- CdCu7O8 [P3m1], under biaxial strain of -1.5% in the (0001) plane, other dimensions fixed: PET-OMat-S (machine-learned potential) energy difference ΔE with respect to the unstrained lattice 4.472 meV atom⁻¹, direction-averaged in-plane stress σip (positive for tension) -4.056 GPa
- RhPd8 [I4/mmm], +2.25% biaxial strain in the (001) plane: PET-OMAD-S (machine-learned potential) energy difference ΔE with respect to the unstrained lattice 5.382 meV atom⁻¹, direction-averaged in-plane stress σip (positive for tension) 2.569 GPa
- Sc2CoAs [Amm2], +2.4% biaxial strain in the (010) plane, other dimensions held: MACE-MPA-0 (machine-learned potential) energy difference ΔE with respect to the unstrained lattice 13.90 meV atom⁻¹, direction-averaged in-plane stress σip (positive for tension) 5.038 GPa
- Fe2B [I4/mcm], +1.2% equibiaxial strain in (001): SevenNet-0 (machine-learned potential) energy difference ΔE with respect to the unstrained lattice 3.308 meV atom⁻¹, direction-averaged in-plane stress σip (positive for tension) 4.783 GPa
- Cs2RbAsF6 [Fm-3m], +1.2% biaxial strain in the (110) plane: r2SCAN energy difference ΔE with respect to the unstrained lattice 0.606 meV atom⁻¹, direction-averaged in-plane stress σip (positive for tension) 0.583 GPa
- Ti4CrN4 [I4/m], +1.2% equibiaxial strain in (001): HSE06 (remark: doubtful) energy difference ΔE with respect to the unstrained lattice 3.774 meV atom⁻¹, direction-averaged in-plane stress σip (positive for tension) 4.998 GPa
- Zr8V [I4/mmm], -1.5% equibiaxial strain in (001): r2SCAN (remark: doubtful) energy difference ΔE with respect to the unstrained lattice 3.962 meV atom⁻¹
- SnGe2C3Si2 [P1], -1.2% equibiaxial strain in (001): r2SCAN energy difference ΔE with respect to the unstrained lattice 3.654 meV atom⁻¹, direction-averaged in-plane stress σip (positive for tension) -3.376 GPa